Simulation summary

With PBE0-D3(BJ), we obtain for the gas-phase reaction MoCl5Br → MoCl5 + Br a Mo-Br bond length to the leaving ligand in the reactant of 2.432 Å, a total Wiberg-Mayer bond order to the dissociating ligand of 0.99, a k$_{rel}$ (relaxed force constant) of the bond undergoing dissociation of 166 N/m, a net charge on the dissociating ligand in the undissociated reactant from Bader analysis of -0.30 e and an electronic dissociation energy with fragments kept at their geometries in the reactant of 185 kJ mol⁻¹.